Task: estimate the HSE06-D3(BJ)//r2SCAN+rVV10 with a CCSD(T) cluster correction result for the etch step (*N)SiF3 + HF(g) + H2O(g) → *NH + H2O(g) + SiF4(g) (HF breaking the last Si-N back bond, with H2O as the proton's relay; once the site has reacted with 2 HF) on β-Si$_3$N$_4$(0001) at surface densities of 6.0 F nm⁻² and 6.0 NH nm⁻² (1.50 nm² cell) (remark: r2SCAN+rVV10 missed its lab check on barriers).
Answer: intrinsic activation barrier (referenced to the adsorbed reactants) 1.46 eV, barrier height relative to the separated reactants 0.58 eV and reverse barrier from the adsorbed products 2.07 eV

Task: estimate the rev-vdW-DF2 result for the band of the antisymmetric deformation of CH3 bonded to C (mixed with the scissor of CH2 bonded to C and Rh; the lower in wavenumber of 2 such; one mode per cell) at the reacting site after the step ZnEt2 → ZnEt* + Et* on pristine Rh(111) slab (1.0 nm² cell) (remark: not checked against measurements; the product may have lower forms).
Answer: absolute IR intensity A per cell (E-field perpendicular to the surface) 0.1 km/mol

Task: estimate the DFT (PBEsol) result for As$_{\mathrm{i}}$ migration in zincblende GaP [F$\bar{4}$3m] (path: the lowest for long-range travel, charge +1) (remark: a rival form or path lies close; not checked against measurements).
Answer: volume of migration, defined as +∂E$_m$/∂p -2.0 Å³, strain derivative of the migration barrier for biaxial strain in the (001) plane (tensile positive), minimum over orientations -12 meV/%, dE_m/dε for in-plane biaxial strain, (001) plane (ε > 0 in tension, max. over orientations) 36 meV/%, smallest signed change in migration barrier per unit tensile strain over all orientations, uniaxial stress along [110] -54 meV/% and maximum strain derivative of the migration barrier over orientations, uniaxial stress along [110] (tensile strain positive) 65 meV/%

Task: estimate the r2SCAN with half a core hole result for the mean spectrum of 8 random O atoms in amorphous InGaZnO4 (cooled at 3 K/ps) (defect-free, quenched sample 6, 1 eV broadening, energy scale calibrated to ZnO's measured peak) (remark: not checked against measurements; a learned potential made the glass).
Answer: peak photoabsorption cross section in the single-peaked O K-edge spectrum 1.02 Mb

Task: estimate the HSE06 hybrid DFT result for an H interstitial near the Al$_2$SiO$_5$/GaN(0001) interface (3.3 Å into the amorphous Al2SiO5 from interface 2, the N face, (000-1), of GaN against Al2SiO5, bonded to 1 O at charge +1, bonded to 2 Al at charge -1) (remark: one site in one model; includes a wider rearrangement of the stack; not converged with the cell's size; this method missed its lab check).
Answer: Hubbard U of the defect level, U_eff, with q = 0 as the middle charge state -4.27 eV

Task: estimate the PBE0-D3(BJ)/SMD//B3LYP-D4 result for the wet-etch step in which aqueous HF$_2$⁻ breaks the Ge-Si bond of the SiGe cluster model GeH$_2$(SiH$_3$)-SiH$_3$ (2 further explicit waters, etchant at 1 mol/L, direct path with no adduct) (remark: this method missed its lab check; the change with temperature is unreliable; ωB97M-V's barriers for Ge and SiGe are far above those from measured etch rates).
Answer: log10 of the reaction rate per bond in 1/s from the Eyring equation at 80 °C with 1 M etchant -12.3

Task: estimate the r2SCAN meta-GGA result for nitrogen at an interstitial site neighboring sulfur on the carbon site in 4H-SiC (on the hexagonal site of C, net spin 1 μB at charge 0 and 0 μB at charge -1, in a metastable form at charge 0) (remark: one charge is never the lowest (negative U); such energies were too low in their lab check).
Answer: classical (Franck-Condon) emission energy for radiative electron capture at charge 0 0.81 eV, optical ionization energy (vertical) for electron detrapping from charge -1 1.88 eV, classical (Franck-Condon) emission energy for radiative hole capture at charge -1 0.73 eV and E$_{abs}$ for hole photoemission to the valence band from q = 0 (vertical) 1.79 eV

Task: estimate the ωB97X-D3(BJ) result for the gas-phase protolysis MnCp2 + CH3C(O)OH → Mn(CH3C(O)O)Cp + CpH (remark: a ground state's spin is unsure).
Answer: reaction entropy ΔS$_r$ (298 K, 1 bar) 12.9 J/(mol K) and zero-point energy correction to the reaction enthalpy -1.8 kJ mol⁻¹

Q: What does RPBE on r2SCAN+rVV10 geometries give for a polar Pca2_1 Hf$_{0.5}$Zr$_{0.5}$O$_2$(001) slab between the (110) faces of two molybdenum electrodes shorted together (8 cation planes thick, ordered alloy, bcc Mo strained to fit the film, abrupt single-domain model, polarization counted from cubic fluorite, with Ta in place of the metal of the electrode's first plane at its top interface, polarized away from the top interface) (remark: not checked against measurements)?
A: The E$_⊥$ in the film (normal to the film plane, negative if opposing P) is 1.1 MV/cm.

Q: What does rev-vdW-DF2 give for the band of the Si-O stretch of O bonded to Hf and Si (mixed with the Hf-O stretch of O bonded to Hf and Si; one mode per cell) at the reacting site before the step Hf-O-H* + InMe3 → Hf-O-InMe2* + CH4 (earlier: HfCl4 binds at O-H and loses Cl as HCl, then H2O replaces the grafted group's Cl with OH, releasing HCl (three times)) on Q³ α-cristobalite SiO$_2$(101) surface (4.9 SiOH nm⁻²) (1.6 nm² cell)?
A: The average length of the stretching bonds is 1.621 Å.

Task: estimate the HSE06 hybrid DFT result for silicon on the indium site neighboring oxygen on the phosphorus site in zincblende InP (charge +1, spin 1/2, about Cs symmetry, nucleus: P with 4 In at 2.54 to 2.57 Å, 2.54 Å from the atom with the most spin, mean of 2 alike) (remark: this charge is never the stable one; the isotropic part lacks core polarization).
Answer: smallest-magnitude principal value of the ³¹P hyperfine tensor 54.5 MHz, ³¹P principal hyperfine coupling constant (intermediate in magnitude) 56.3 MHz and ³¹P principal hyperfine coupling constant (largest in magnitude) 103 MHz

Q: What does rev-vdW-DF2 give for the reaction AlCpCl* → AlCl* + (Cp)* on Al-terminated D023-ZrAl3(110)?
A: The Al-C bond length in the transition state (breaking bond) is 2.45 Å, the rigid-slab imaginary frequency at the first-order saddle point, given as a positive number is 12 cm⁻¹, the net Bader charge of the adsorbate at the transition state is -0.87 e and the ZPE correction to the forward barrier is -0.03 eV.

Q: What does r2SCAN on HSE06 geometries give for S on O's site next to Zn on Ga's site in β-Ga2O3 [C2/m] (charge 0, spin 1/2, on the Ga site with 4 O at a mean 1.84 Å and the O site with 3 Ga at a mean 1.91 Å, about Cs symmetry, nucleus: O with 3 Ga at 1.84 to 1.95 Å, 2.89 Å from the atom with the most spin, mean of 2 alike) (remark: this charge is never the stable one; in a test radical the isotropic part was over 25% off the all-electron value)?
A: The isotropic part of the ¹⁷O hyperfine tensor is -14.8 MHz and the electron–nuclear dipolar coupling constant T for ¹⁷O (A∥ = A$_{iso}$ + 2T) is -8.26 MHz.

Q: What does HISS give for interstitial H near the interface of SiO2 on relaxed Si0.5Ge0.5(001) (0.3 Å into the Si0.5Ge0.5 from interface 1, bonded to 2 Si at charge +1, bonded to 1 Si at charge -1) (remark: one site in one model; the same calculation in HSE06 missed its lab check)?
A: The Hubbard U of the defect level, U_eff, with q = 0 as the middle charge state is -0.33 eV.

Q: What does PBEsol on rescaled r2SCAN geometries give for a free-standing 0.17 nm thick (010) film of PdSi [Pnma] (1 atomic layer) (remark: this method missed its lab check on elements' work functions; as cut, the layer is separate chains rather than a bonded sheet; partly reconstructed from the ideal cut)?
A: The work function is 4.77 eV.

Task: estimate the harmonic transition-state theory on rev-vdW-DF2 result for the reaction AlH3Cl* → AlH2Cl* + H* on Mo(110) (remark: this method missed its lab check on barriers; the path may not begin at the reactant's pose; no saddle was found on the path).
Answer: log10(k$_{rev}$/s⁻¹) at 300 °C, per site at unit coverages 7.2